Computed values

When Mn2SiGe3 in Amm2 is calculated with GGA-PBEsol (remark: not the ground state), the density of electronic states g(E) within roughly 0.4 eV on either side of the Fermi level is 0.424 states/eV per atom, the spin polarization near E_F is 55.77 %, the largest atomic spin magnetic moment is 1.129 μ_B, the magnetocrystalline anisotropy energy (positive for an easy axis) is 0.014 meV/atom, the K_MCA (> 0 for an easy axis) is 0.179 MJ/m³ and the atomic orbital magnetic moment (most magnetic element) is 0.007 μ_B. We ran TM on hexagonal Ba3FeN3 in No. 176 and found that its density of electronic states g(E) within roughly 0.4 eV on either side of the Fermi level is 0.236 states/eV per atom and its largest atomic spin magnetic moment is 1.455 μ_B. When a Ga substitutional on Si (GaSi) in hexagonal BaZnSi in No. 194 (12.5% Ga-doped) is calculated with v2-sregTM, the density of electronic states g(E) within roughly 0.4 eV on either side of the Fermi level is 0.468 states/eV per atom. When a Pb substitutional on Ta (PbTa) (site 2 of 3) in trigonal ZrTaC2 in No. 156 (on 1 of 9 sublattice sites) is calculated with GGA-PBEsol, the density of electronic states g(E) within roughly 0.4 eV on either side of the Fermi level is 0.281 states/eV per atom. When a neutral Cu vacancy (site 4 of 4) in AuCu7Sn8 in P-3m1 (48-atom cell) is calculated with optPBE-vdW, the density of electronic states g(E) within roughly 0.4 eV on either side of the Fermi level is 0.357 states/eV per atom. When a neutral Sn monovacancy (VSn) (site 3 of 3) in trigonal Au4Ga3Sn3 in No. 156 (cell size N_atoms = 40) is calculated with r2SCAN+SOC, the density of electronic states g(E) within roughly 0.4 eV on either side of the Fermi level is 0.338 states/eV per atom. We ran GGA-PBEsol on a S substitutional on N (SN) (next to 3 Nb and 3 Ti) in trigonal ZrTiNb2N4 in No. 156 (on 1 of 16 sublattice sites) and found that its density of electronic states g(E) within roughly 0.4 eV on either side of the Fermi level is 0.325 states/eV per atom. We ran MS-PBEl on neutral antisite N on the C sublattice (NC) in trigonal Nb4MoCN4 in No. 156 (cell size N_atoms = 40) and found that its density of electronic states g(E) within roughly 0.4 eV on either side of the Fermi level is 0.148 states/eV per atom. We ran HSE on Ti5Zn2Ga5 in C2/m and found that its density of electronic states g(E) within roughly 0.4 eV on either side of the Fermi level is 0.390 states/eV per atom. We ran r²SCAN on neutral antisite Ni on the Nb sublattice (NiNb) in orthorhombic Nb2NiSi2 in No. 71 (cell size N_atoms = 35) and found that its density of electronic states g(E) within roughly 0.4 eV on either side of the Fermi level is 0.390 states/eV per atom. We ran WC on Mn4NiAuN2 in P-6m2 and found that its density of electronic states g(E) within roughly 0.4 eV on either side of the Fermi level is 0.634 states/eV per atom, its spin polarization near E_F is -31.44 % and its largest atomic spin magnetic moment is 2.747 μ_B. When a Fe substitutional on Ir (FeIr) in hexagonal Zr3Ti2Ir3 in No. 193 (8.33% Fe-doped) is calculated with HSE, the density of electronic states g(E) within roughly 0.4 eV on either side of the Fermi level is 0.725 states/eV per atom. When monoclinic Pt5PdAg2 in No. 12 is calculated with MS-PBEl, the density of electronic states g(E) within roughly 0.4 eV on either side of the Fermi level is 1.193 states/eV per atom. We ran r2SCAN+rVV10 on a Ga substitutional on Zn (GaZn) in tetragonal Y2Co2Zn in No. 127 (on 1 of 6 sublattice sites) and found that its density of electronic states g(E) within roughly 0.4 eV on either side of the Fermi level is 0.800 states/eV per atom, its spin polarization near E_F is -32.68 %, its net magnetic moment of the simulation cell (spin only) is 12.54 μ_B and its largest atomic spin magnetic moment is 1.517 μ_B. We ran optB88-vdW on orthorhombic Ti6Ir5 in No. 65 and found that its density of electronic states g(E) within roughly 0.4 eV on either side of the Fermi level is 0.916 states/eV per atom. When neutral H in an interstitial position (H(i)) in tetragonal Co2NiCuAl4 in No. 123 (cell size N_atoms = 32) is calculated with LDA, the density of electronic states g(E) within roughly 0.4 eV on either side of the Fermi level is 0.530 states/eV per atom, the spin polarization near E_F is -4.20 %, the net magnetic moment of the simulation cell (spin only) is 1.582 μ_B and the largest atomic spin magnetic moment is 0.279 μ_B.